Si (Fd-3m), cleavage along a (111) plane doped with C at Si sites, Γ_C = 1.95 nm⁻² (1 per 4 primitive 2D cells), cell charge q = 0, cleaved between atomic planes spaced by 2.36 Å
functional: r2SCAN meta-GGA
remark: on a k-mesh that may miss the band edges
calculated band gap at a rigid opening of 0.25 Å: 0.49 eV
calculated band gap at a rigid opening of 0.45 Å: 0.51 eV
calculated band gap at a rigid opening of 0.56 Å: 0.48 eV
calculated band gap at a rigid opening of 0.65 Å: 0.42 eV
calculated band gap at a rigid opening of 0.9 Å: 0.24 eV
calculated band gap at a rigid opening of 1.4 Å: 0.14 eV

InP (F-43m), tensile loading in the [221] direction, uniaxial stress state
functional: r2SCAN meta-GGA
remark: on a coarse k-mesh that may miss the band edges
band-gap energy at the highest point of the r2SCAN stress–strain curve: 0.34 eV